First-principles data

formula; space group; case; functional; result
WTiP2(11-20) slab; P-3m1; film thickness 11.2 Å; TM; density of states within about 0.2 eV of the Fermi level 0.674 states/eV per atom
Cu4Ni4Pd(001) slab; I4/mmm; film thickness 5.3 Å; optPBE-vdW; "density of states within about 0.2 eV of the Fermi level 1.334 states/eV per atom; spin polarisation near the Fermi level -64.16 %; largest spin moment on one atom 0.563 μB"
ZnAuPdMg; -; thin (110)-oriented layer, ≈13 Å thick, Au → Ag substitution at the outermost Au sites; DFT (r2SCAN); density of states within about 0.2 eV of the Fermi level 0.371 states/eV per atom
ZrIn2Ga; I4/mmm; (100) surface, 6.1 Å film; r²SCAN+SOC; density of states within about 0.2 eV of the Fermi level 0.592 states/eV per atom
Hf2CBi(11-20) slab; P6_3/mmc; film thickness 3.4 Å; r²SCAN+SOC; density of states within about 0.2 eV of the Fermi level 0.340 states/eV per atom
Ga2Pt4HfY(11-20) slab; P-6m2; film thickness 10.7 Å; r²SCAN+SOC; density of states within about 0.2 eV of the Fermi level 0.563 states/eV per atom
Y6SbTe3S2(010) slab; C2/m; film thickness 18.5 Å; vdW-DF3-opt2; density of states within about 0.2 eV of the Fermi level 0.567 states/eV per atom
Ir3Rh; -; (0001) film, about 11 Å thick; DFT (PBEsol); density of states within about 0.2 eV of the Fermi level 1.346 states/eV per atom
1T-PdSe2(11-20) slab; -; film thickness 5.6 Å; DFT (LDA); density of states within about 0.2 eV of the Fermi level 0.465 states/eV per atom
MoTa2Ti(010) slab; Immm; film thickness 9.2 Å; DFT (r2SCAN); density of states within about 0.2 eV of the Fermi level 0.998 states/eV per atom
Zn2Pt3; R-3m; -; DFT (LDA); density of states within about 0.2 eV of the Fermi level 0.508 states/eV per atom
Ru2Cr(100) slab; C2/m; film thickness 13.9 Å; v2-sregTM; density of states within about 0.2 eV of the Fermi level 1.112 states/eV per atom
rock-salt GaTe; Fm-3m; -; vdW-DF-cx; "density of states within about 0.2 eV of the Fermi level 0.421 states/eV per atom; mean Fermi velocity 10.88 10⁵ m/s"
Y3Ni2AuIn3; P-62m; -; vdW-DF2; density of states within about 0.2 eV of the Fermi level 0.682 states/eV per atom
PtZr2Ge(010) slab; P2_1/m; film thickness 5.9 Å; DFT (LDA); density of states within about 0.2 eV of the Fermi level 0.919 states/eV per atom
CuRh4(110) slab; I4/m; film thickness 8.4 Å; rev-vdW-DF2; density of states within about 0.2 eV of the Fermi level 1.592 states/eV per atom
AuSc; -; thin (110)-oriented layer, ~14 Å thick; optB88-vdW; density of states within about 0.2 eV of the Fermi level 0.896 states/eV per atom
GaInPd2Ca; -; thin (100)-oriented layer, roughly 9 angstroms thick, using the ordered phase's crystallographic axes, outermost gallium atoms replaced by tin; rev-vdW-DF2; density of states within about 0.2 eV of the Fermi level 0.585 states/eV per atom
Ta2PdTe6; C2/m; free-standing 2D crystal, layer count 1; rVV10; density of states within about 0.2 eV of the Fermi level 0.273 states/eV per atom
Pd6AgZn2; Fmmm; (010) surface, 10.9 Å film; DFT (r2SCAN); density of states within about 0.2 eV of the Fermi level 0.472 states/eV per atom
AuY2Mg; -; thin (110)-oriented layer, ≈8 Å thick, Au → Hg substitution at the outermost Au sites; vdW-DF-cx; density of states within about 0.2 eV of the Fermi level 1.345 states/eV per atom
Hf4CN; Cmmm; -; DFT (r2SCAN); density of states within about 0.2 eV of the Fermi level 0.407 states/eV per atom
TaMoN; R3m; (11-20) surface, 4.4 Å film; DFT (PBEsol); density of states within about 0.2 eV of the Fermi level 0.622 states/eV per atom
Ag2SrSbAs(100) slab; P4/nmm; film thickness 11.5 Å; r²SCAN+SOC; density of states within about 0.2 eV of the Fermi level 0.452 states/eV per atom